Calculated properties

At the r2SCAN+rVV10 level, the reaction O-H* + WOCl4 → O-WOCl3* + HCl on amorphous Al2O3 surface bearing 7.2 OH groups per nm² (1.11 nm² surface unit cell) (remark: one patch of a glass that a learned potential made; other bonds change too; the slab has a lower form) shows a bond distance of the new W-O bond in the final state of 1.78 Å.